crystal	system	theory	remark	ionization potential [eV]
GaS	sheet, two layers, parallel, S over S	PBE+D3	-	5.9
InSbSeTe2	2D sheet	PBE+D3(BJ)	doubtful	5.3
MoSSe	2D sheet, untwisted bilayer, S facing a hollow of the other layer	rev-vdW-DF2	doubtful	4.7
WSeTe	2D sheet, untwisted bilayer, Se facing a hollow of the other layer	r²SCAN+rVV10	doubtful	4.0
Ge2Sb2S5	sheet, two layers, parallel, S over Sb	r²SCAN+rVV10	-	5.4
ZnSnSe2	2D sheet	PBE+D3	doubtful	6.2
MoTe2	2D sheet, double layer, interlayer rotation 180°, Te at the Mo top site	HSE06@PBE	-	4.9
SnS2	2D sheet, bilayer, 180° twist, S on top of S	PBE+D3(BJ)	-	6.7
MoS2	2D sheet	hybrid DFT (HSE06)	-	6.4
ordered GaSe0.5S0.5	2D sheet, bilayer, 180° twist, S above a hollow site	PBE+D3(BJ)	doubtful	5.4
GaSe	2D sheet, bilayer, parallel stacking, Se over Se	DFT (LDA)	-	5.8
BiSbSe3	2D sheet	PBE+D4	doubtful	5.6